Calculated properties

With Boltzmann equation in r²SCAN, with Ag's mass set to 23, we obtain for delafossite ScAgO2 (R-3m) (temperature: 300, grain: 20, mass of: Ag, mass: 23.0) an orientation-averaged phonon thermal conductivity at 300 K from the Boltzmann transport equation using r²SCAN and a modified mass for one element of 26.80 W/mK, a largest eigenvalue of κ_lat (r2SCAN, phonon BTE, T = 300 K, one element's mass altered) of 35.47 W/mK, a r2SCAN BTE phonon thermal conductivity κph in the direction of poorest heat conduction at 300 K, with one element assigned a different mass of 22.46 W/mK, a ratio of maximum to minimum directional lattice thermal conductivity at 300 K from the Boltzmann transport equation with r2SCAN and an altered atomic mass for one element of 1.58, an orientationally averaged lattice thermal conductivity κl at 300 K with monoisotopic elements and mass substitution on one species (Peierls–Boltzmann equation, r2SCAN) of 26.84 W/mK and a mean relative phonon linewidth at 300 K (BTE, r2SCAN, one element's mass changed) of 2.0 %. Calculations on wolframite-type TaScO4 (temperature: 300, mass of: Sc, mass: 88.9) with Boltzmann equation in r²SCAN, with Sc's mass set to 88.9 yield an orientation-averaged phonon thermal conductivity at 300 K from the Boltzmann transport equation using r²SCAN and a modified mass for one element of 9.90 W/mK, a largest eigenvalue of κ_lat (r2SCAN, phonon BTE, T = 300 K, one element's mass altered) of 12.67 W/mK, a r2SCAN BTE phonon thermal conductivity κph in the direction of poorest heat conduction at 300 K, with one element assigned a different mass of 7.16 W/mK, a ratio of maximum to minimum directional lattice thermal conductivity at 300 K from the Boltzmann transport equation with r2SCAN and an altered atomic mass for one element of 1.77, an orientationally averaged lattice thermal conductivity κl at 300 K with monoisotopic elements and mass substitution on one species (Peierls–Boltzmann equation, r2SCAN) of 9.91 W/mK and a mean relative phonon linewidth at 300 K (BTE, r2SCAN, one element's mass changed) of 1.6 %. Calculations on CsAgCdSe2 (P21/c) (temperature: 300, mass of: Se, mass: 127.6) with Boltzmann equation in r²SCAN+rVV10, with Se's mass set to 127.6 yield an orientation-averaged phonon thermal conductivity at 300 K from the Boltzmann transport equation using r²SCAN and a modified mass for one element of 0.52 W/mK, a largest eigenvalue of κ_lat (r2SCAN, phonon BTE, T = 300 K, one element's mass altered) of 0.57 W/mK, a r2SCAN BTE phonon thermal conductivity κph in the direction of poorest heat conduction at 300 K, with one element assigned a different mass of 0.48 W/mK, a ratio of maximum to minimum directional lattice thermal conductivity at 300 K from the Boltzmann transport equation with r2SCAN and an altered atomic mass for one element of 1.19, an orientationally averaged lattice thermal conductivity κl at 300 K with monoisotopic elements and mass substitution on one species (Peierls–Boltzmann equation, r2SCAN) of 0.53 W/mK and a mean relative phonon linewidth at 300 K (BTE, r2SCAN, one element's mass changed) of 5.5 %. With Boltzmann equation in r²SCAN, with Ga's mass set to 27, we obtain for La2GaAlO6 (R-3) (temperature: 300, grain: 20, mass of: Ga, mass: 27.0) an orientation-averaged phonon thermal conductivity at 300 K from the Boltzmann transport equation using r²SCAN and a modified mass for one element of 5.55 W/mK, a largest eigenvalue of κ_lat (r2SCAN, phonon BTE, T = 300 K, one element's mass altered) of 6.68 W/mK, a r2SCAN BTE phonon thermal conductivity κph in the direction of poorest heat conduction at 300 K, with one element assigned a different mass of 4.99 W/mK, a ratio of maximum to minimum directional lattice thermal conductivity at 300 K from the Boltzmann transport equation with r2SCAN and an altered atomic mass for one element of 1.34, an orientationally averaged lattice thermal conductivity κl at 300 K with monoisotopic elements and mass substitution on one species (Peierls–Boltzmann equation, r2SCAN) of 5.56 W/mK and a mean relative phonon linewidth at 300 K (BTE, r2SCAN, one element's mass changed) of 2.7 %. Calculations on CaTh(PO4)2 (Pc) (temperature: 300, mass of: Ca, mass: 173.0) with Boltzmann equation in r²SCAN, with Ca's mass set to 173 yield an orientation-averaged phonon thermal conductivity at 300 K from the Boltzmann transport equation using r²SCAN and a modified mass for one element of 2.10 W/mK, a largest eigenvalue of κ_lat (r2SCAN, phonon BTE, T = 300 K, one element's mass altered) of 2.52 W/mK, a r2SCAN BTE phonon thermal conductivity κph in the direction of poorest heat conduction at 300 K, with one element assigned a different mass of 1.72 W/mK, a ratio of maximum to minimum directional lattice thermal conductivity at 300 K from the Boltzmann transport equation with r2SCAN and an altered atomic mass for one element of 1.47, an orientationally averaged lattice thermal conductivity κl at 300 K with monoisotopic elements and mass substitution on one species (Peierls–Boltzmann equation, r2SCAN) of 2.11 W/mK and a mean relative phonon linewidth at 300 K (BTE, r2SCAN, one element's mass changed) of 2.3 %. Calculations on Cs2LiPS4 (C2/c) (temperature: 300, mass of: P, mass: 181.0) with Boltzmann equation in r²SCAN, with P's mass set to 181 yield an orientation-averaged phonon thermal conductivity at 300 K from the Boltzmann transport equation using r²SCAN and a modified mass for one element of 0.58 W/mK, a largest eigenvalue of κ_lat (r2SCAN, phonon BTE, T = 300 K, one element's mass altered) of 0.75 W/mK, a r2SCAN BTE phonon thermal conductivity κph in the direction of poorest heat conduction at 300 K, with one element assigned a different mass of 0.43 W/mK, a ratio of maximum to minimum directional lattice thermal conductivity at 300 K from the Boltzmann transport equation with r2SCAN and an altered atomic mass for one element of 1.77, an orientationally averaged lattice thermal conductivity κl at 300 K with monoisotopic elements and mass substitution on one species (Peierls–Boltzmann equation, r2SCAN) of 0.59 W/mK and a mean relative phonon linewidth at 300 K (BTE, r2SCAN, one element's mass changed) of 4.9 %. With Boltzmann equation in r²SCAN, with Te's mass set to 16, we obtain for ZnK2Te2 (Ibam) (temperature: 300, mass of: Te, mass: 16.0) an orientation-averaged phonon thermal conductivity at 300 K from the Boltzmann transport equation using r²SCAN and a modified mass for one element of 1.62 W/mK, a largest eigenvalue of κ_lat (r2SCAN, phonon BTE, T = 300 K, one element's mass altered) of 2.24 W/mK, a r2SCAN BTE phonon thermal conductivity κph in the direction of poorest heat conduction at 300 K, with one element assigned a different mass of 1.16 W/mK, a ratio of maximum to minimum directional lattice thermal conductivity at 300 K from the Boltzmann transport equation with r2SCAN and an altered atomic mass for one element of 1.93, an orientationally averaged lattice thermal conductivity κl at 300 K with monoisotopic elements and mass substitution on one species (Peierls–Boltzmann equation, r2SCAN) of 1.63 W/mK and a mean relative phonon linewidth at 300 K (BTE, r2SCAN, one element's mass changed) of 4.4 %. With Boltzmann equation in r²SCAN, with Pd's mass set to 24.3, we obtain for PdMgLi2O3 (Pmmn) (temperature: 300, mass of: Pd, mass: 24.3) an orientation-averaged phonon thermal conductivity at 300 K from the Boltzmann transport equation using r²SCAN and a modified mass for one element of 14.27 W/mK, a largest eigenvalue of κ_lat (r2SCAN, phonon BTE, T = 300 K, one element's mass altered) of 26.52 W/mK, a r2SCAN BTE phonon thermal conductivity κph in the direction of poorest heat conduction at 300 K, with one element assigned a different mass of 6.15 W/mK, a ratio of maximum to minimum directional lattice thermal conductivity at 300 K from the Boltzmann transport equation with r2SCAN and an altered atomic mass for one element of 4.31, an orientationally averaged lattice thermal conductivity κl at 300 K with monoisotopic elements and mass substitution on one species (Peierls–Boltzmann equation, r2SCAN) of 14.66 W/mK and a mean relative phonon linewidth at 300 K (BTE, r2SCAN, one element's mass changed) of 1.6 %. Calculations on LiSi2As3 (Cc) (temperature: 300, grain: 50, mass of: Si, mass: 72.6) with Boltzmann equation in r²SCAN, with Si's mass set to 72.6 yield an orientation-averaged phonon thermal conductivity at 300 K from the Boltzmann transport equation using r²SCAN and a modified mass for one element of 12.36 W/mK, a largest eigenvalue of κ_lat (r2SCAN, phonon BTE, T = 300 K, one element's mass altered) of 14.01 W/mK, a r2SCAN BTE phonon thermal conductivity κph in the direction of poorest heat conduction at 300 K, with one element assigned a different mass of 11.14 W/mK, a ratio of maximum to minimum directional lattice thermal conductivity at 300 K from the Boltzmann transport equation with r2SCAN and an altered atomic mass for one element of 1.26, an orientationally averaged lattice thermal conductivity κl at 300 K with monoisotopic elements and mass substitution on one species (Peierls–Boltzmann equation, r2SCAN) of 12.45 W/mK and a mean relative phonon linewidth at 300 K (BTE, r2SCAN, one element's mass changed) of 0.6 %. Calculations on MgH2 (Pa-3) (temperature: 300, mass of: Mg, mass: 97.2) with Boltzmann equation in r²SCAN, with Mg's mass set to 97.2 yield an orientation-averaged phonon thermal conductivity at 300 K from the Boltzmann transport equation using r²SCAN and a modified mass for one element of 6.91 W/mK, a largest eigenvalue of κ_lat (r2SCAN, phonon BTE, T = 300 K, one element's mass altered) of 6.91 W/mK, a r2SCAN BTE phonon thermal conductivity κph in the direction of poorest heat conduction at 300 K, with one element assigned a different mass of 6.91 W/mK, a ratio of maximum to minimum directional lattice thermal conductivity at 300 K from the Boltzmann transport equation with r2SCAN and an altered atomic mass for one element of 1.00, an orientationally averaged lattice thermal conductivity κl at 300 K with monoisotopic elements and mass substitution on one species (Peierls–Boltzmann equation, r2SCAN) of 7.68 W/mK and a mean relative phonon linewidth at 300 K (BTE, r2SCAN, one element's mass changed) of 2.1 %. With Boltzmann equation in r²SCAN, with Be's mass set to 65.4, we obtain for BeKSb (P-6m2) (temperature: 300, grain: 50, mass of: Be, mass: 65.4) an orientation-averaged phonon thermal conductivity at 300 K from the Boltzmann transport equation using r²SCAN and a modified mass for one element of 6.79 W/mK, a largest eigenvalue of κ_lat (r2SCAN, phonon BTE, T = 300 K, one element's mass altered) of 9.41 W/mK, a r2SCAN BTE phonon thermal conductivity κph in the direction of poorest heat conduction at 300 K, with one element assigned a different mass of 1.55 W/mK, a ratio of maximum to minimum directional lattice thermal conductivity at 300 K from the Boltzmann transport equation with r2SCAN and an altered atomic mass for one element of 6.06, an orientationally averaged lattice thermal conductivity κl at 300 K with monoisotopic elements and mass substitution on one species (Peierls–Boltzmann equation, r2SCAN) of 6.84 W/mK and a mean relative phonon linewidth at 300 K (BTE, r2SCAN, one element's mass changed) of 1.4 %. Calculations on pyrochlore Sn2La2O7 (temperature: 300, grain: 20, mass of: Sn, mass: 27.0) with Boltzmann equation in r²SCAN, with Sn's mass set to 27 yield an orientation-averaged phonon thermal conductivity at 300 K from the Boltzmann transport equation using r²SCAN and a modified mass for one element of 7.17 W/mK, a largest eigenvalue of κ_lat (r2SCAN, phonon BTE, T = 300 K, one element's mass altered) of 7.17 W/mK, a r2SCAN BTE phonon thermal conductivity κph in the direction of poorest heat conduction at 300 K, with one element assigned a different mass of 7.17 W/mK, a ratio of maximum to minimum directional lattice thermal conductivity at 300 K from the Boltzmann transport equation with r2SCAN and an altered atomic mass for one element of 1.00, an orientationally averaged lattice thermal conductivity κl at 300 K with monoisotopic elements and mass substitution on one species (Peierls–Boltzmann equation, r2SCAN) of 7.20 W/mK and a mean relative phonon linewidth at 300 K (BTE, r2SCAN, one element's mass changed) of 2.0 %. With Boltzmann equation in r²SCAN, with Mg's mass set to 40.1, we obtain for Rh2MgO4 (P2/m) (temperature: 300, grain: 20, mass of: Mg, mass: 40.1) an orientation-averaged phonon thermal conductivity at 300 K from the Boltzmann transport equation using r²SCAN and a modified mass for one element of 15.04 W/mK, a largest eigenvalue of κ_lat (r2SCAN, phonon BTE, T = 300 K, one element's mass altered) of 22.57 W/mK, a r2SCAN BTE phonon thermal conductivity κph in the direction of poorest heat conduction at 300 K, with one element assigned a different mass of 5.78 W/mK, a ratio of maximum to minimum directional lattice thermal conductivity at 300 K from the Boltzmann transport equation with r2SCAN and an altered atomic mass for one element of 3.90, an orientationally averaged lattice thermal conductivity κl at 300 K with monoisotopic elements and mass substitution on one species (Peierls–Boltzmann equation, r2SCAN) of 15.23 W/mK and a mean relative phonon linewidth at 300 K (BTE, r2SCAN, one element's mass changed) of 1.7 %. With Boltzmann equation in r²SCAN+rVV10, with Ag's mass set to 63.5, we obtain for AgLa3SiSe7 (P63) (temperature: 300, mass of: Ag, mass: 63.5) an orientation-averaged phonon thermal conductivity at 300 K from the Boltzmann transport equation using r²SCAN and a modified mass for one element of 1.75 W/mK, a largest eigenvalue of κ_lat (r2SCAN, phonon BTE, T = 300 K, one element's mass altered) of 2.35 W/mK, a r2SCAN BTE phonon thermal conductivity κph in the direction of poorest heat conduction at 300 K, with one element assigned a different mass of 1.45 W/mK, a ratio of maximum to minimum directional lattice thermal conductivity at 300 K from the Boltzmann transport equation with r2SCAN and an altered atomic mass for one element of 1.62, an orientationally averaged lattice thermal conductivity κl at 300 K with monoisotopic elements and mass substitution on one species (Peierls–Boltzmann equation, r2SCAN) of 1.78 W/mK and a mean relative phonon linewidth at 300 K (BTE, r2SCAN, one element's mass changed) of 1.6 %. Calculations on TiCu4Te4 (P-43m) (temperature: 300, mass of: Te, mass: 79.0) with Boltzmann equation in r²SCAN, with Te's mass set to 79 yield an orientation-averaged phonon thermal conductivity at 300 K from the Boltzmann transport equation using r²SCAN and a modified mass for one element of 5.10 W/mK, a largest eigenvalue of κ_lat (r2SCAN, phonon BTE, T = 300 K, one element's mass altered) of 5.10 W/mK, a r2SCAN BTE phonon thermal conductivity κph in the direction of poorest heat conduction at 300 K, with one element assigned a different mass of 5.10 W/mK, a ratio of maximum to minimum directional lattice thermal conductivity at 300 K from the Boltzmann transport equation with r2SCAN and an altered atomic mass for one element of 1.00, an orientationally averaged lattice thermal conductivity κl at 300 K with monoisotopic elements and mass substitution on one species (Peierls–Boltzmann equation, r2SCAN) of 5.13 W/mK and a mean relative phonon linewidth at 300 K (BTE, r2SCAN, one element's mass changed) of 1.9 %. Calculations on cubic Ca2Ge (temperature: 300, mass of: Ge, mass: 28.1) with Boltzmann equation in r²SCAN, with Ge's mass set to 28.1 yield an orientation-averaged phonon thermal conductivity at 300 K from the Boltzmann transport equation using r²SCAN and a modified mass for one element of 8.50 W/mK, a largest eigenvalue of κ_lat (r2SCAN, phonon BTE, T = 300 K, one element's mass altered) of 8.50 W/mK, a r2SCAN BTE phonon thermal conductivity κph in the direction of poorest heat conduction at 300 K, with one element assigned a different mass of 8.50 W/mK, a ratio of maximum to minimum directional lattice thermal conductivity at 300 K from the Boltzmann transport equation with r2SCAN and an altered atomic mass for one element of 1.00, an orientationally averaged lattice thermal conductivity κl at 300 K with monoisotopic elements and mass substitution on one species (Peierls–Boltzmann equation, r2SCAN) of 8.70 W/mK and a mean relative phonon linewidth at 300 K (BTE, r2SCAN, one element's mass changed) of 2.2 %. Calculations on half-Heusler LiZnAs (F-43m) (temperature: 300, grain: 50, mass of: Zn, mass: 9.0) with Boltzmann equation in r²SCAN, with Zn's mass set to 9 yield an orientation-averaged phonon thermal conductivity at 300 K from the Boltzmann transport equation using r²SCAN and a modified mass for one element of 18.14 W/mK, a largest eigenvalue of κ_lat (r2SCAN, phonon BTE, T = 300 K, one element's mass altered) of 18.14 W/mK, a r2SCAN BTE phonon thermal conductivity κph in the direction of poorest heat conduction at 300 K, with one element assigned a different mass of 18.14 W/mK, a ratio of maximum to minimum directional lattice thermal conductivity at 300 K from the Boltzmann transport equation with r2SCAN and an altered atomic mass for one element of 1.00, an orientationally averaged lattice thermal conductivity κl at 300 K with monoisotopic elements and mass substitution on one species (Peierls–Boltzmann equation, r2SCAN) of 18.50 W/mK and a mean relative phonon linewidth at 300 K (BTE, r2SCAN, one element's mass changed) of 1.1 %.